{"compound": "(0001) face of β-Si₃N₄ carrying 6.0 Si–H and 6.0 NH per nm²", "system": "etch step (*N)2(*NH)SiH + H2O(g) → (*N)2SiH(OH)···*NH2 (H2O adding across the Si-N back bond (to *NH)), 1.50 nm² surface cell", "method": "HSE06-D3(BJ)//r²SCAN+rVV10", "calculated initial thin-slab band gap including surface states [eV]": 4.91, "E_HOMO − E_vac of the slab before reaction [eV]": -5.74, "vacuum-referenced lowest unoccupied eigenvalue of the slab prior to the step [eV]": -0.83, "calculated band gap of the thin slab at the transition state, including surface states [eV]": 4.99, "calculated HOMO–LUMO gap of the thin slab with the reaction products adsorbed, including surface states [eV]": 4.96}